HISS gives low-density amorphous InGaZnO4 (5.53 g/cm³) with one O atom replaced by F (oxygen site, original nearest neighbors: Ga 1.81 Å, Zn 1.92 Å, In 2.13 Å) (remark: a learned potential made the glass; not checked against measurements; one site in one model) a reaction energy for filling the oxygen vacancy with ½F2 (charge state 0 → +1, Fermi level at the CBM, negative if favorable) of -3.86 eV and a reaction energy for filling the oxygen vacancy with ½F2 (charge state +2 → +1, Fermi level at the CBM, negative if favorable) of -5.75 eV.